Computed values

At the mBJ level, OsAsSe in P21/c shows a theoretical difference between the lowest direct gap and the fundamental band gap in mBJ of 0.26 eV.

At the mBJ level, Ca4TiN4 in P-1 shows a theoretical difference between the lowest direct gap and the fundamental band gap in mBJ of 0.00 eV.

According to mBJ, Cu2HgSnTe4 in I-42m has a theoretical difference between the lowest direct gap and the fundamental band gap in mBJ of 0.08 eV.